Simulation summary

chlorinated monoclinic HfO2(-111), with 9.2 Cl per nm², ligand transfer Cl* + Zn(C2H5)2 → C2H5* + ZnCl(C2H5), which hands C2H5 to a top Hf atom (originally bonded to 4 O and 3 Cl), 1.31 nm² cell
functional: ωB97M-V//r2SCAN+rVV10
remark: r2SCAN+rVV10 missed its lab check on barriers; a lower path may exist; includes the strain of a crowded layer; the products lie above the transition state; the saddle covers only part of the step
activation barrier (from the adsorbed state): 1.17 eV
transition-state energy (relative to the separated reactants): 0.55 eV